the germanium-I(0 0 1) surface (8.5 Å thick hydrogen-passivated film) was studied in PBE, where its EA equals 3.6 eV.

Within PBE, the carbon(10-11) surface (R-3) (13.4 Å thick hydrogen-passivated film) is found to have an EA of 0.3 eV.